Simulation summary

Sc2C (R-3m) | MS2 (remark: doubtful: it includes the strain energy of another functional's geometry) | heat of formation -0.6 eV per atom
Al$_2$BaMoO$_9$Sr$_2$ (No. 164) | rMS-RPBEl | heat of formation -2.6 eV per atom